| formula | space group | case | observed | method | remark | result |
|---|---|---|---|---|---|---|
| NaAuH2 | R-3m | - | - | TASK | doubtful | hole effective mass mh* harmonically averaged over directions 0.752 m_0 |
| Sr2AuO2Br | R-3m | - | - | GGA-PBEsol | doubtful | hole effective mass mh* harmonically averaged over directions 5.801 m_0 |
| LaNaOS | P4/nmm | - | - | BEEF-vdW | - | bulk modulus 58 GPa |
| SrBeSbH | P3m1 | - | - | r²SCAN | - | cell volume per atom 19.2 Å3/atom |
| Pt3Pd3Ge2Si | Amm2 | - | - | MACE-MPA-0 (machine-learned potential) | without LO-TO splitting | ω_max(Γ) 331 1/cm |
| Ga3AlP4 | P-4m2 | - | - | DD-r2SCANH | - | theoretical energy band gap 2.32 eV |
| NaAlSiO4 | I-4 | - | NaAlSiO4 (carnegieite (triclinic)): density 2.51 g/cm³ | r²SCAN | - | mass density 2.541 g cm⁻³; mean NN distance 1.751 angstrom; lattice parameter a 4.982 angstrom; c-axis length 7.481 angstrom; average of the 4 shortest interatomic distances from the Na site 2.382 angstrom |
| zinc-blende GaN | F-43m | +3% uniaxial strain along [111] | - | r²SCAN | - | total energy per atom referenced to zero strain 11.67 meV per atom; σ (uniaxial, tension positive) 10.97 GPa |